formula & space group & case & functional & result \\
\hline
MgCdTe2 & Cm & Li on the Mg site, Wyckoff site 2a, x = 0.25, y = 0, z = 0.75 & r2SCAN+rVV10 with HSE06 band edges & transition level above valence band (0/-1) 0.10 eV; transition level below conduction band (0/-1) 2.29 eV \\
NiW0.625Mo0.375O4 & P2/c & random alloy & r2SCAN+U & mean sizes of spin moments in atomic spheres (Ni) 1.70 μB \\